K3BP2 (space group C2/c), neutral Ar interstitial, 24-atom cell / HISS / theoretical largest gap near EF 2.534 eV / theoretical ε(lowest unoccupied) − ε(highest occupied) 2.534 eV